Computed values

formula, space group, case, method, remark, result
gaseous W(CO)(PH3), -, name: carbonyl(phosphine)tungsten, G0W0@ωB97X-D3(BJ)//ωB97X-D3(BJ), not checked against measurements, "electron binding energy of occupied level 13, numbered downward from the highest with degenerate levels taken together 13.9 eV; electron binding energy of occupied level 14, numbered downward from the highest with degenerate levels taken together 14.1 eV; electron binding energy of occupied level 15, numbered downward from the highest with degenerate levels taken together 14.5 eV; electron binding energy of occupied level 16, numbered downward from the highest with degenerate levels taken together 14.5 eV; electron binding energy of occupied level 17, numbered downward from the highest with degenerate levels taken together 16.9 eV; electron binding energy of occupied level 18, numbered downward from the highest with degenerate levels taken together 21.3 eV"
ordered Hf0.5Zr0.5O2, Pc, "Mg–W defect pair (Mg_Hf–W_Hf), polar orthorhombic phase, Hf and Zr in alternate (001) planes, charge +1, spin 1/2, about C1 symmetry, nucleus: O with 2 Zr at 2.06 to 2.18 Å, 1 Hf at 2.07 Å and 1 Mg at 2.38 Å, 2.81 Å from the atom with the most spin", DD-PBE0 on HSE06 geometries, -, ¹⁷O hyperfine coupling (Axx + Ayy + Azz)/3 -5.47 MHz; ¹⁷O dipolar hyperfine coupling T (A∥ = a_iso + 2T) -4.34 MHz; oxygen-17 quadrupole coupling constant (QCC) -1.25 MHz; Voronoi spin population of the atom 0.023 electrons
clean c-TaN(100) with a distorted structure, -, "intact adsorbed Si2H6, 0.65 nm⁻² coverage", r2SCAN on r2SCAN+rVV10 geometries, "the thin slab distorts; the surface is metastable, as it has a lower form; at best metastable, as a reacted form is lower", post-adsorption work function φ 3.41 eV
"(010) surface of fluorinated β-Ga2O3, 11.6 F atoms/nm²", -, "ligand transfer F* + B(CH3)3 → CH3* + BF(CH3)2, which hands CH3 to a top Ga atom (originally bonded to 3 F and 2 O), lateral cell area of 1.37 nm²", transition-state theory on ωB97M-V//r2SCAN+rVV10, "r2SCAN+rVV10 missed its lab check on barriers; the surface is metastable, as it has a lower form", log10 of the rate constant (s⁻¹) from the adsorbed state at 150 °C 8.0; log10 of the rate constant (s⁻¹) from the adsorbed state at 250 °C 8.8; log10 of the rate constant (s⁻¹) from the adsorbed state at 350 °C 9.4
H-terminated Ge(110) (one H per top Ge atom) with 0.7 H per nm² replaced by Cl, -, lateral cell area of 1.36 nm², r2SCAN+rVV10, from a provisional projection, "ICOHP_avg,before of retained Ge–Ge back bonds for surface Ge that ends up bonded to 1 added Cl -5.32 eV; post-modification mean ICOHP of surviving Ge-Ge back bonds at surface Ge bonded to 1 added Cl -5.32 eV"
gaseous SbH2(OEt), -, name: ethoxodihydridoantimony, binary-encounter-Bethe (BEB) theory on G0W0 levels//ωB97X-D3(BJ), not checked against measurements, "σ_ion (total, electron impact, 10 eV) 0.0146 Å²; σ_ion (total, electron impact, 12 eV) 0.637 Å²; σ_ion (total, electron impact, 15 eV) 2.21 Å²; σ_ion (total, electron impact, 20 eV) 5.23 Å²; σ_ion (total, electron impact, 30 eV) 9.44 Å²; σ_ion (total, electron impact, 50 eV) 12.6 Å²"
clean Mo(110) surface, -, "loss peak (mostly the antisymmetric deformation of CH3 bonded to N) in the infrared difference spectrum (after less before, reacting groups only, field normal to the surface, 20 cm-1 line width) of the step NMe2* + H* → HNMe2 (earlier: HNMe2 dissociates at a bond to H), lateral cell size 1.1 nm²", r2SCAN+rVV10, not checked against measurements; the product may have lower forms, "infrared (IR) absorption intensity lost per simulation cell, as for one line of the same height 8.1 km/mol"
polar orthorhombic ZrO2 (space group Pca2₁), -, "epitaxially strained to the (101) plane of the polar phase at -1% biaxial strain, in its own lowest-energy orientation", r2SCAN, not checked against measurements, energy relative to the polar orthorhombic Pca2_1 film 0.0 meV per formula unit
sinoite (Si2N2O), -, "Co replacing Si, charge +1, spin 3, about C1 symmetry, nucleus: Si with 1 O at 1.63 Å and 3 N at 1.71 Å, 3.18 Å from the atom with the most spin", PBEsol on HSE06 geometries, not a gapped ground state in this method; the isotropic part lacks core polarization, ²⁹Si a_iso -3.55 MHz; anisotropic part b of the silicon-29 hyperfine interaction (where A∥ = a + 2b) -0.76 MHz
N replacing O near the interface of an amorphous HfO2 layer on amorphous In2O3, -, "within non-crystalline In2O3, 0.6 Å from interface no. 1", HISS, one site in one model; a metastable level in HSE06; the glass itself may hold the carrier; includes a wider rearrangement of the stack; the same calculation in HSE06 missed its lab check, (+4/+3) charge transition level above the VBM of amorphous In2O3 2.81 eV; (+3/+2) charge transition level above the VBM of amorphous In2O3 2.42 eV; (+1/0) charge transition level above the VBM of amorphous In2O3 2.56 eV
low-cristobalite SiO2(101) with 4.9 single silanol groups per square nanometre, -, "reaction O-GaMe2* + O3 → O-GaMe(OOOMe)* (oxidant's insertion; following O-H* + GaMe3 → O-GaMe2* + CH4; the grafted Ga is bonded to one O and one OH of the surface), 1.63 nm² slab cell", r2SCAN+rVV10, the saddle covers only a later part of the step; the saddle may be that of another motion, transition-state Bader charge of the reacting Ga atom 1.72 e; transition-state Bader charge of the reacting C atom -0.10 e
Co, P63/mmc, "in tension along [10-11], other stresses relaxed", r2SCAN, -, true stress at 1% tensile strain 1.58 GPa; true stress at 2.5% tensile strain 4.29 GPa; true stress at 3.8% tensile strain 6.16 GPa; true stress at 4.4% tensile strain 6.92 GPa; true stress at 5% tensile strain 7.60 GPa; true stress at 5.6% tensile strain 8.03 GPa
Al7BN8, Cm, "As replacing N, ordered alloy, Wyckoff position 2a, neighbors: 1 B + 3 Al, mean distance 1.83 Å", r2SCAN, this charge state isn't settled, "local magnetic moment on the As atom in charge state +1, within its PAW sphere 0.31 μ_B"
amorphous In-Zn oxide (In:Zn = 1:5), -, "O atom (bonded to 4 Zn; 3.59 Å from the defect) at interstitial H (charge +1; as a hydroxyl; nearest metals Zn at 2.4 Å, Zn at 2.6 Å, Zn at 2.6 Å, Zn at 2.8 Å and Zn at 2.9 Å)", r2SCAN, "not checked against measurements; a learned potential made the glass; includes a lasting rearrangement of the glass; without the cell's charged background, about 0.2 eV higher per unit of positive charge; with the core hole its sign may differ", initial-state O 1s core-level shift (CLS) from the mean O binding energy in the defect-free film 0.22 eV; initial-state O 1s core-level binding energy shift relative to the same atom in the defect-free structure -0.01 eV
gas-phase dissociation W(CO)5(PMe3) → W(CO)5 + PMe3, -, -, B2GP-PLYP-D3(BJ)//ωB97X-D3(BJ), not checked against measurements, bond dissociation energy (BDE) at 0 K 2.56 eV
reaction AlH2(Me-amd)* → AlH(Me-amd)* + H* on Al-terminated Ni2Al3(10-11), -, "Me-amd: N,N'-dimethylacetamidinate", harmonic transition-state theory on rev-vdW-DF2, this method missed its lab check on barriers, "log10 k_fwd (s⁻¹) at 200 °C 6.8; log10 k_fwd (s⁻¹) at 300 °C 8.0; log10 k_fwd (s⁻¹) at 400 °C 8.9; lg(k_rev/s⁻¹) at 300 °C, site-normalised, unit coverages 7.3; log10 of the reaction probability per incident gas molecule at 300 °C 0.0"
bare Cu(111), -, "one impact of a neutral 5 eV O atom, incident along the normal, on a line that passes 0.71 Å from Cu at the top and 1.90 Å from Cu at the top, slab at 0 K, depths below the host's highest atom, negative above it", r2SCAN molecular dynamics, "one trajectory, not a mean", distance from the projectile to the nearest atom at 40.4 fs 1.73 Å; distance from the projectile to the nearest atom at 47.9 fs 2.00 Å; distance from the projectile to the nearest atom at 89.8 fs 2.01 Å; distance from the projectile to the nearest atom at 133.6 fs 1.88 Å; distance from the projectile to the nearest atom at 184.5 fs 1.63 Å; distance from the projectile to the nearest atom at 271 fs 2.00 Å
monoclinic HfO2, -, "Mg–vacancy defect pair (Mg_Hf–V_O), O site, CN = 3 (Hf), d_avg = 2.08 Å, M = 1 μB (q = -1), 0 μB (q = -2), metastable at q = -2", HISS, this method missed its lab check, (-1/-2) charge transition level above the VBM 5.78 eV; (-1/-2) charge transition level below the CBM 0.80 eV
dissociative electron capture by gaseous C2F5CH2OH to form the C2F5⁻ anion and neutral CH2OH, -, "parent molecule: 2,2,3,3,3-pentafluoro-1-propanol", CCSD(T)//ωB97X-D3(BJ), not checked against measurements, thermochemical threshold at 0 K 2.07 eV
vacant Si site near the boundary between Si4O5N2 and a Si(001) substrate, -, "0.6 Å on the Si side of interface 2, site with 2 O and 2 Si bonded neighbours", HSE06, one site in one model; shallow levels aren't counted; a nearby site is lower; a lower state of another sort isn't counted; the defect moves or rebonds away from this site; includes a wider rearrangement of the stack; its rebonding leaves an atom further out short of a bond, charge state of lowest formation energy with EF at the silicon valence band edge 0.00 e
wurtzite GaN, P63mc, "Be–vacancy defect pair (Be_Ga–V_Ga), charge -1, spin 3/2, about C1 symmetry, nucleus: Ga with 4 N at 1.93 to 1.96 Å, 4.75 Å from the atom with the most spin", r2SCAN on HSE06 geometries, -, ⁶⁹Ga quadrupolar coupling constant CQ 11.2 MHz; Voronoi spin population of the atom -0.006 electrons
amorphous indium gallium zinc oxide with an atomic ratio of In:Ga:Zn = 1:1:2, -, "Ga atom (bonded to 4 O and 1 H; to 4 O without the defect; 1.74 Å from the defect) at interstitial H (charge -1; as H on metal; nearest metals Zn at 1.7 Å, Ga at 1.7 Å, Zn at 2.6 Å, Ga at 3.2 Å and In at 3.3 Å)", r2SCAN, "not checked against measurements; a learned potential made the glass; usually not the lowest form at this charge; includes a lasting rearrangement of the glass; without the cell's charged background, about 0.2 eV higher per unit of positive charge; with the core hole its sign may differ", initial-state Ga 1s core-level shift (CLS) from the mean Ga binding energy in the defect-free film -0.20 eV; initial-state Ga 1s core-level binding energy shift relative to the same atom in the defect-free structure -0.13 eV
"hydroxylated MgO(111), with 13.1 bridging OH per nm²", -, "band of the antisymmetric Hf-N stretch of N bonded to two C and Hf (mixed with the rock of CH3 bonded to N; one mode per cell) at the reacting site after the step O-H* + Hf(NMe2)4 → O-Hf(NMe2)3* + HNMe2, 0.9 nm² cell", PBEsol, "not checked against measurements; the product may have lower forms; rough, from few k-points", IR band intensity per simulation cell (sum over both field directions parallel to the surface) 91 km/mol
gas-phase ion-pair formation e⁻ + BMe3(NHMe2) → BMe2(NHMe2)⁺ + CH3⁻ + e⁻, -, -, ωB97M-V//ωB97X-D3(BJ), not checked against measurements, thermochemical threshold at 0 K 8.25 eV
InGaZnO4, P2/m, "vacancy–vacancy defect pair (V_O–V_O), Ga and Zn ordered in rows, charge +1, spin 1/2, on the O site with 3 In and 1 Zn at a mean 2.12 Å and the O site with 3 In and 1 Zn at a mean 2.12 Å, about C2h symmetry, nucleus: In with 4 O at 2.17 to 2.26 Å, 3.3 Å from the atom with the most spin, mean of 2 alike", HSE06, this charge is never the stable one; the isotropic part lacks core polarization, "isotropic part of the ¹¹⁵In hyperfine interaction -318 MHz; axial component of the ¹¹⁵In hyperfine tensor, (A∥ − a_iso)/2 30.6 MHz"
bare Pt(111), -, "ordered monolayer of the phosphonic acid C7H9O3P (R-PO(OH)2 → RPO3H* + ½ H2, R = benzyl), 4.28 molecules per nm², 2 per cell", optB88-vdW on rev-vdW-DF2 geometries, this kind of calculation missed its lab check; such changes were mostly too negative; noisy by about 0.05 eV, work function shift ΔΦ on coating -1.78 eV
hydrolytic cleavage of the silicon–oxygen bond of the SiO2 model compound Si(OH)F2-OSiH3 by H2O in an aqueous medium, -, "1 extra explicit H2O, pure water, associative mechanism", DLPNO-CCSD(T)/CBS//B3LYP-D4 plus ωB97M-V/SMD solvation, this method missed its lab check, "overall free-energy barrier ΔG‡ (25 °C, largest climb from the reactants or any earlier minimum) 76.1 kJ mol⁻¹; log10 of the reaction rate per bond in 1/s from the Eyring equation for pure water at 25 °C -0.5"
clean AlAs(001)-c(4×4)β, -, "reaction Al(CH3)3(g) → Al(CH3)2* + CH3* (dissociative adsorption) at the two atoms of one dimer (bare As and bare As), the dimer is the middle one of its block, 1.28 nm² cell", RPBE//r2SCAN+rVV10, not checked against measurements, reactant adsorption energy (negative if bound) 0.16 eV; final-state energy referenced to the separated reactants 0.03 eV
Pca2₁ Hf0.5Zr0.5O2 with 12.5% Ti on the cation sites, -, "(111)-oriented film at -2% epitaxial strain, biaxial, one Hf14Zr14Ti4O64 special quasirandom structure, uniform switching through the t-phase", LDA, not checked against measurements; the tetragonal structure is distorted, activation barrier for ferroelectric switching 50.5 meV per formula unit; energy difference between the reversed and initial states at fixed dopant positions -1.0 meV per formula unit; switched charge density along c divided by two (Ps) 62.6 μC/cm²
"CH3CHOH* on CO-precovered Ir(111), 7.8 CO nm⁻²", -, simulation cell of 1.03 nm² in the surface plane, rev-vdW-DF2, "the layer rearranges into a higher form than its reference, and a lower one may exist", net Bader charge of the adsorbate -0.02 e; work function shift upon adsorption -0.47 eV; upper end of the adsorbate's harmonic vibrational spectrum 3541 cm-1
Rh in place of one Al atom 2.7 Å below the Al-terminated γ-TiAl(110) surface, -, indices of the four-atom cell, rev-vdW-DF2, this method missed its lab check on pure metals, substitutional energy of Rh at the Al site (μ_Rh and μ_Al from the pure solids) -0.65 eV; segregation energy E_seg with respect to the same type of site at a depth of 5.5 Å (negative if this site is favoured) -0.06 eV
supported Rh_4 cluster on bare m-WO3(001), -, before reaction with the surface, r2SCAN+rVV10, this method missed its lab check, E(heaped or upright) − E(flat-lying) 0.20 eV